Simulation summary

Compound & Space group & Case & Method & Remark & Result \\
\hline
removal of one oxygen atom from an isolated TaO(NH₂) molecule to leave Ta(NH₂) & - & - & CCSD(T)//ωB97X-D3(BJ) & not checked against measurements & bond cleavage energy at 0 K 8.13 eV \\
amorphous SiO2 with 4.1 OH per nm² & - & reaction [C4H7O2]* + HfCp(NMe2)3 → NMe2* + [C4H7O2]Hf(C5H5)(NMe2)2 (HfCp(NMe2)3 = (cyclopentadienyl)tris(dimethylamido)hafnium) at a full inhibitor layer of butanoic acid (bound by nPrCOOH + OH* → C4H7O2* + H2O; 3.4 per nm²), less one molecule per cell,, 1.45 nm² cell & rev-vdW-DF2//r2SCAN+rVV10 & not checked against measurements; one patch of a glass that a learned potential made; the by-product is still bonded; the slab has a lower form & ΔE (separated reactants → intermediate with by-product still attached) 0.40 eV \\
adsorbate-free TiN(100) & - & ordered monolayer of the thiol C11H24OS (R-SH → RS* + ½ H2, R = 11-hydroxyundecyl), packing density 3.74 molecules/nm², 1 per supercell & r2SCAN+rVV10 on rev-vdW-DF2 geometries & not checked against measurements & monolayer formation energy per molecule from the uncoated substrate and the vapor (negative values favorable) -2.31 eV; work function of the unfunctionalized surface 2.80 eV \\
amorphous indium gallium zinc oxide with an atomic ratio of In:Ga:Zn = 1:2:1 & - & O atom (bonded to 1 In and 2 Ga; to 2 In and 2 Ga without the defect; 2.34 Å from the defect) at interstitial H (charge -1; as a hydroxyl; nearest metals Ga at 2.3 Å, Zn at 2.3 Å, In at 2.6 Å, Ga at 2.8 Å and Ga at 3.0 Å) & LAK on r2SCAN geometries & such values missed their lab check; a learned potential made the glass; it may ionize in a larger cell; metals trap two of the electrons, and in HSE06 such forms are almost never as stable as charge +1 & ¹⁷O NMR quadrupolar coupling parameter C_Q 4.66 MHz \\
cubic elemental tantalum & Im3̄m & titanium diffusing by the vacancy mechanism, Ta-site substitutional–vacancy pair, vacancy also on the Ta site & RPBE on r2SCAN geometries & not checked against measurements & barrier to long-range 3D migration 0.73 eV; highest transition-state energy among the impurity hops, referenced to the ground-state impurity–vacancy complex 0.48 eV; binding energy of the solute–vacancy pair (positive values mean binding) 0.17 eV \\
Sc₂O₃ glass & - & one H2O molecule, solute at rest in its lowest-energy site in one amorphous cell, centred 1.58 Å from the nearest atom of the solute-free host, minimum solute–host separation r(H–O) = 1.40 Å & r2SCAN+rVV10 & a learned potential made the glass; bonds of the glass change; for the intact gas, which may also react with the glass & maximum guest harmonic frequency in the frozen-host approximation 2550 1/cm; 2nd highest harmonic eigenfrequency of the guest with the glass immobilised 2130 1/cm; 3rd largest harmonic wavenumber of the guest species with the host immobilized 1560 1/cm; 4th highest harmonic normal-mode frequency of the gas species with the glass network fixed 1130 1/cm; 5th highest harmonic normal-mode frequency of the gas species with the glass network fixed 1060 1/cm; 6th highest harmonic normal-mode frequency of the gas species with the glass network fixed 890 1/cm \\
HfCl₄ adsorbed on fluorinated α-Al₂O₃(11̄02) with 8.2 terminal F and 8.2 bridging F per nm² & - & coverage 0.82 × 10¹⁴ cm⁻², molecular state & r2SCAN+rVV10 & not checked against measurements; partly dissociated, with a bond stretched by over 18%; the surface is metastable, as it has a lower form; at best metastable, as a reacted form is lower in r2SCAN+rVV10; a bond of the surface opens & adsorption energy (negative if bound) -1.85 eV \\
gamma-TiCu & P4/nmm & - & GGA-PBEsol & not checked against measurements & (ħω_p,a)² 21.6 eV²; cc component of the squared intraband plasma frequency, (ħω_p,cc)² 15.9 eV² \\
polar tetragonal (P4mm) PbTiO₃(001) slab between the (001) faces of two short-circuited palladium electrodes & - & 17 cation planes thick, ending in TiO2, fcc Pd strained to fit the film, abrupt single-domain model & PBEsol with a finer k-mesh on r2SCAN+rVV10 geometries & the same calculation in r2SCAN+rVV10 missed its lab check; carriers spilled into the film in r2SCAN+rVV10, so barriers and fields reflect a pinned band edge, not the interface; includes any change in the interface's bonding & ΔφBn on switching P from pointing toward the electrode to pointing away from it 0.96 eV \\
amorphous indium gallium zinc oxide with an atomic ratio of In:Ga:Zn = 4:2:3 & - & O atom (bonded to 1 Ga and 3 Zn at 1.89 to 2.09 Å), defect-free quenched configuration #3 & LAK on r2SCAN geometries & such values missed their lab check; a learned potential made the glass & ¹⁷O NMR quadrupolar coupling parameter C_Q -3.14 MHz \\
AlMe2(OiPr) adsorbed on Si0.5Ge0.5(100)-(2×1), with one H on each dimer atom & - & coverage 0.82 per nm², reacted: its O on 1 Si, its Al on 1 Ge, inserted into a surface bond, and in the surface 1 Ge-Si bond opened & ωB97M-V//r2SCAN+rVV10 & not checked against measurements; one random arrangement of the alloy; counts from the monomer, though the vapour can be largely dimers; other products may be lower & energy change on reactive adsorption of the gas-phase molecule (negative if exothermic) -1.35 eV \\
orthorhombic LaIrIn₂ & Cmcm & r2SCAN-optimized geometry with lattice parameters a < c < b & HSE & - & Fermi velocity averaged over the Fermi surface 6.35 ×10⁵ m/s \\